Simulation summary

According to r2SCAN meta-GGA, ScSnIO6 (space group P312) (+1.2% biaxial strain in the (0001) plane) has an energy relative to the unstrained cell of 3.071 meV/atom and a mean in-plane stress, positive in tension of 2.884 GPa.
At the PET-OMAD-S (machine-learned potential) level, Mg2Zn3S3Te2 (space group #160) shows a lowest optical phonon at the zone centre (negative if imaginary) of 24.54 cm⁻¹, a mean lattice thermal conductivity at 300 K of 5.252 W/(m K), a lattice thermal conductivity across the c axis at 300 K of 6.399 W/(m K), a lattice thermal conductivity along the c axis at 300 K of 2.957 W/(m K) and a mean lattice thermal conductivity at 300 K with a single isotope of each element of 5.426 W/(m K).